According to DD-RSH-CAM, Br(S) in tungstenite (tungsten(IV) sulfide) (space group P6₃/mmc, no. 194) has a nearest-neighbour Br–W distance, charge state +1 of 2.56 angstrom, a displacement of Br from the lattice site in charge state +1 of 0.22 angstrom, a nearest-neighbour Br–W distance, charge state 0 of 2.59 angstrom and a displacement of Br from the lattice site in charge state 0 of 0.33 angstrom.